compound	space group	case	functional	result
MnFeTa2O8	Cm	-	PET-OMat-S (machine-learned potential)	polycrystalline shear wave velocity 3.062 km/s; θ$_{D}$^el 432.7 K
Ga3AlP2As2	Cm	(010) surface, 9.9 Å film	HSE06@PBE	theoretical smallest valence-to-conduction band gap at the same k-point 1.868 eV
NbSnTe4	P2/m	-	PBE+D3(BJ)	lattice parameter along the a axis 6.235 Å; b 3.756 Å; unit-cell parameter c 7.417 Å
hexagonal GST124	R-3m, no. 166	neutral antimony-on-tellurium antisite defect (Sb$_{\mathrm{Te}}$) (next to 3 Ge and 3 Te), 28-atom cell, from the pure elements	SevenNet-l3i5 (machine-learned potential)	formation energy 0.38 eV